compound & system & method & result \\
\hline
the second transition state in the aqueous oxidation of the Si-Ge bond of SiH2(OH)-GeH3 (a cluster model of SiGe) by H2O2 with HCl & 3 further explicit waters, etchant at 1 mol/L, its parts already together, multistep oxidation; at this point: Ge-O forms, Si-Ge breaks, O-O breaks and 2 H transfers & B3LYP-D4/C-PCM & r(Si–Ge_leaving) 2.507 angstrom; imaginary frequency (absolute value) 452 1/cm \\
second reaction intermediate of aqueous-phase cleavage of Si(GeH$_{3}$)(OH)$_{2}$-GeH$_{3}$, a SiGe cluster model, at the Si-Ge bond by the F⁻ anion & no further explicit waters, etchant at 1 mol/L, associative path; at this point: with the bond broken and a new group on the center & B3LYP-D4/C-PCM & r(Si–Ge_leaving) 4.135 angstrom; new-bond length d(Si–F) 1.632 angstrom; angle θ between the newly formed bond and the bond to the leaving group (LG) 98 deg \\
second intermediate along the reaction coordinate for Si–Ge cleavage by HF$_{2}$⁻ in water (SiGe modeled as a Si(OH)$_{3}$-Ge(SiH$_{3}$)$_{3}$ cluster) & 3 further explicit waters, etchant at 1 mol/L, associative path; at this point: with the bond broken and a new group on the center & B3LYP-D4/C-PCM & r(Si–Ge_leaving) 4.218 angstrom; new-bond length d(Si–F) 1.611 angstrom; angle θ between the newly formed bond and the bond to the leaving group (LG) 102 deg \\